When CsCdAs [P63/mmc] is calculated with r2SCAN+rVV10, the net spin moment is 0.00 μB/atom.

When NaLaNiRuO6 [Pc] is calculated with r2SCAN+U (remark: the magnetic order is undecided), the net spin moment is 0.00 μB/atom.

When Ba4B2ON4 [Cmce] is calculated with r2SCAN meta-GGA, the net spin moment is 0.00 μB/atom.

When Gd2OsH6 [#225] is calculated with r2SCAN meta-GGA, the net spin moment is 1.72 μB/atom.

When TlAuSe [#63] is calculated with r2SCAN+rVV10, the net spin moment is 0.00 μB/atom.

When Ta3Ni3B2P [#174] is calculated with DFT (PBE), the net spin moment is 0.00 μB/atom.

We ran r2SCAN meta-GGA on Zr2Bi [#139] and found that its net spin moment is 0.00 μB/atom.

We ran r2SCAN+U+rVV10 on K4MnCl6 [#229] and found that its net spin moment is 0.00 μB/atom.

When GaSCl [#109] is calculated with DFT (PBE), the net spin moment is 0.00 μB/atom.

When PbNbS3 [#7] is calculated with DFT (PBEsol), the net spin moment is 0.00 μB/atom.

We ran DFT (PBE) on SnSO4 [C2] and found that its net spin moment is 0.00 μB/atom.

When Cs2NaVCl6 [#225] is calculated with r2SCAN+U+rVV10 (remark: the magnetic order is undecided), the net spin moment is 0.20 μB/atom.

We ran r2SCAN meta-GGA on Ba3Sc2UO9 [#164] and found that its net spin moment is 0.00 μB/atom.

When ZrPtGa [#62] is calculated with r2SCAN meta-GGA, the net spin moment is 0.00 μB/atom.

We ran DFT (PBE) on Fe3Sb2S4 [#14] and found that its net spin moment is 0.00 μB/atom.

When Th9Fe2As8 [#166] is calculated with DFT (PBE), the net spin moment is 0.09 μB/atom.